Computed values

Task: estimate the r²SCAN result for CaAu2SnGe (space group P4/nmm, #129).
Answer: permittivity at 633 nm (ε1) -0.82 and permittivity at 633 nm (ε2) 10

Task: estimate the r²SCAN result for Y4ZnSe3 (space group I4/mmm, #139).
Answer: permittivity at 633 nm (ε1) 0.09 and permittivity at 633 nm (ε2) 9.4

Q: What does r²SCAN give for AgGa8Al2 (space group P4/mmm)?
A: The permittivity at 633 nm (ε1) is -55 and the permittivity at 633 nm (ε2) is 29.

Q: What does r²SCAN+rVV10 give for CsTi3Bi5 (space group P6/mmm, #191)?
A: The permittivity at 633 nm (ε1) is 6.3 and the permittivity at 633 nm (ε2) is 8.4.

Task: estimate the r²SCAN result for SrIrIn3 (space group Imma).
Answer: permittivity at 633 nm (ε1) 4.0 and permittivity at 633 nm (ε2) 21

Task: estimate the r²SCAN result for Y2Cu3Zn5 (space group P-4m2).
Answer: permittivity at 633 nm (ε1) -14 and permittivity at 633 nm (ε2) 8.1

Q: What does r²SCAN give for YAu4 (space group I4/m, #87)?
A: The permittivity at 633 nm (ε1) is -6.4 and the permittivity at 633 nm (ε2) is 19.

Task: estimate the r²SCAN+rVV10 result for La3AlSe2 (space group Immm, #71).
Answer: permittivity at 633 nm (ε1) -0.61 and permittivity at 633 nm (ε2) 9.3

Q: What does r²SCAN give for Ta6Cr7 (space group R-3m)?
A: The permittivity at 633 nm (ε1) is 8.5 and the permittivity at 633 nm (ε2) is 41.

Q: What does r²SCAN give for LiNb8O10 (space group I41/amd, #141)?
A: The permittivity at 633 nm (ε1) is 9.6 and the permittivity at 633 nm (ε2) is 4.5.

Q: What does r²SCAN give for NiRh2S4 (space group Imma, #74)?
A: The permittivity at 633 nm (ε1) is 1.4 and the permittivity at 633 nm (ε2) is 14.

Q: What does r²SCAN give for Ti2MoAl2 (space group C2/m, #12)?
A: The permittivity at 633 nm (ε1) is 1.9 and the permittivity at 633 nm (ε2) is 26.

Task: estimate the r²SCAN result for ZrCoRuSi2 (space group I-4m2, #119).
Answer: permittivity at 633 nm (ε1) -0.82 and permittivity at 633 nm (ε2) 17

Q: What does r²SCAN give for PdAu2Zn6 (space group C2/m, #12)?
A: The permittivity at 633 nm (ε1) is -14 and the permittivity at 633 nm (ε2) is 24.

Q: What does r²SCAN give for Mo2Ru5AlB2 (space group P4/mbm, #127)?
A: The permittivity at 633 nm (ε1) is 7.4 and the permittivity at 633 nm (ε2) is 34.

Q: What does r²SCAN give for Zr5RhZn4 (space group P4/mmm, #123)?
A: The permittivity at 633 nm (ε1) is 1.0 and the permittivity at 633 nm (ε2) is 26.

Q: What does r²SCAN give for MgRuSi4 (space group I4/mcm, #140)?
A: The permittivity at 633 nm (ε1) is 14 and the permittivity at 633 nm (ε2) is 19.

Task: estimate the r²SCAN result for Pd2GaAl4 (space group R-3m, #166).
Answer: permittivity at 633 nm (ε1) -12 and permittivity at 633 nm (ε2) 10

Task: estimate the r²SCAN result for CaAu4InGa2 (space group R-3m, #166).
Answer: permittivity at 633 nm (ε1) -18 and permittivity at 633 nm (ε2) 22

Task: estimate the r²SCAN result for C15 TaV2 (space group Fd-3m).
Answer: permittivity at 633 nm (ε1) 5.7 and permittivity at 633 nm (ε2) 44

Q: What does r²SCAN give for Y4Pd3Cu (space group Pmm2, #25)?
A: The permittivity at 633 nm (ε1) is -3.2 and the permittivity at 633 nm (ε2) is 14.

Q: What does r²SCAN+rVV10 give for ScPTe (space group Pmm2)?
A: The permittivity at 633 nm (ε1) is 10 and the permittivity at 633 nm (ε2) is 12.

Task: estimate the r²SCAN+rVV10 result for InSb2Se (space group R3m, #160).
Answer: permittivity at 633 nm (ε1) 14 and permittivity at 633 nm (ε2) 22

Task: estimate the r²SCAN result for YNi2Ga2 (space group I4/mmm, #139).
Answer: permittivity at 633 nm (ε1) -5.2 and permittivity at 633 nm (ε2) 12

Task: estimate the r²SCAN result for Cu2TiSn (space group P4/mmm, #123).
Answer: permittivity at 633 nm (ε1) 0.42 and permittivity at 633 nm (ε2) 14

Q: What does r²SCAN give for CuCr4GeS8 (space group F-43m)?
A: The permittivity at 633 nm (ε1) is 9.5 and the permittivity at 633 nm (ε2) is 6.4.

Q: What does r²SCAN give for Hf4AlN2 (space group Cmcm, #63)?
A: The permittivity at 633 nm (ε1) is 0.50 and the permittivity at 633 nm (ε2) is 18.

Task: estimate the r²SCAN result for Y4ZnIn3 (space group P4/mmm, #123).
Answer: permittivity at 633 nm (ε1) -1.5 and permittivity at 633 nm (ε2) 24

Q: What does r²SCAN give for Sr2Zn4Ge3Bi (space group P-4m2, #115)?
A: The permittivity at 633 nm (ε1) is 11 and the permittivity at 633 nm (ε2) is 22.

Q: What does r²SCAN give for CoNi2Be3 (space group Cmmm, #65)?
A: The permittivity at 633 nm (ε1) is -2.3 and the permittivity at 633 nm (ε2) is 21.

Task: estimate the r²SCAN result for La4Ir2Ag5 (space group P2/m, #10).
Answer: permittivity at 633 nm (ε1) -3.9 and permittivity at 633 nm (ε2) 17

Q: What does r²SCAN+rVV10 give for Ba2LaAl2P4 (space group C2/m, #12)?
A: The permittivity at 633 nm (ε1) is 9.7 and the permittivity at 633 nm (ε2) is 3.1.